Calculated properties

[r2SCAN+rVV10 with dielectric-dependent hybrid r2SCAN band edges] cubic AlP(110)/cubic Si(110) junction, fit 2 (remark: this method missed its lab check): valence offset (film less substrate) = -1.23 eV, conduction offset (film less substrate) = 0.21 eV; vs experiment: the interface of AlP with Si: valence band offset 1.35 eV (Si's edge is the higher)
[r²SCAN] crystalline Mo3Al deposited on a-HfSiO4, with 2 O/nm² at the interface (remark: a learned potential made the glass): work function of the parted electrode = 4.741 eV, unrelaxed work of separation = 1.331 J/m²
[r2SCAN with HSE06 band edges] ZrGa–BeTe(001) interface (remark: this method failed its lab check): electron barrier = 1.94 eV, hole barrier = 0.47 eV
[r2SCAN+rVV10] Pm-3m PrMg(100) on I4mm BaSrTi2O6(110) [perovskite (100)]: shortest distance across = 2.53 Å, interface dipole = -1.49 eV
[r²SCAN] Pt substituting for Sc at the ScSi(010)/Si(001) interface, 1.69×10¹⁴ atoms/cm² (remark: another sort of site lies lower; the Fermi level reaches a band edge; an idealized interface; this method failed its lab check): electron barrier = 0.07 eV, hole barrier = 0.71 eV
[r²SCAN] WC–ZnO(10-10) interface: interface energy = 2.81 J/m²
[HSE06 + spin-orbit coupling] interface of Zn0.0625Cd0.9375S0.75Se0.25 with InP on a (110) InP substrate (remark: this method failed a lab check: barrier for electrons): electron barrier from the first layer into the second = 0.213 eV
[r2SCAN with HSE06 band edges] ScPt–GaN(10-10) interface (remark: this method failed its lab check): electron barrier = 1.08 eV, hole barrier = 2.07 eV
[r²SCAN] largely disordered NiZr deposited on a-HfO2 (remark: a learned potential made the glass): work function of the parted electrode = 3.456 eV, unrelaxed work of separation = 4.011 J/m²
[r2SCAN+rVV10] Pnnm Bi2O2S(021) on R-3m RbYS2(0001): work of separation = 0.61 J/m², shortest distance across = 2.76 Å, interface dipole = 2.29 eV
[r²SCAN] C54-TiSi2(311)/Si(111) interface with Bi substituted for Si, 1.3×10¹⁴ atoms/cm² (remark: the contact is strongly strained; an idealized interface; this method failed its lab check): energy relative to the main interface site (in place of Si, in the interior of Si) = 1.07 eV, energy relative to the main interface site (in place of Si, in the sixth atomic layer of Si) = 0.97 eV, energy relative to the main interface site (in place of Si, in the third atomic layer of Si) = 0.19 eV, energy relative to the main interface site (in place of Si, in the second atomic layer of Si) = 0.00 eV, energy relative to the main interface site (in place of Si, in the first atomic layer of Si) = 0.40 eV, energy relative to the main interface site (in place of Si, in the interior of C54-TiSi2) = 1.19 eV
[r²SCAN] Hf3Mg on amorphous HfO2 (remark: a learned potential made the glass): work function of the parted electrode = 3.445 eV, unrelaxed work of separation = 2.722 J/m²
[r2SCAN with HSE06 band edges] Ta2Si–GaAs(001) interface (remark: this method failed its lab check): electron barrier = 0.48 eV, hole barrier = 0.74 eV
[r2SCAN+rVV10 with HSE06 band edges] M-LiTa3O8(110)/orthorhombic Sr2SnS4(010) junction: valence offset (film less substrate) = -2.28 eV, conduction offset (film less substrate) = -0.96 eV
[r2SCAN+rVV10] 1L-MoSe2 contacted by Cu(100): unrelaxed work of separation = 0.989 J/m², spacing = 2.403 Å, work function of the contact = 4.670 eV, change of vacuum level on adding the sheet = -0.197 eV
[r2SCAN+rVV10 with HSE06 band edges] C-type Lu2Si2O7(010) covered by rock-salt ThGe(100) (remark: this method failed a lab check: a barrier's change between two metals on one substrate): electron barrier = 1.99 eV, hole barrier = 4.73 eV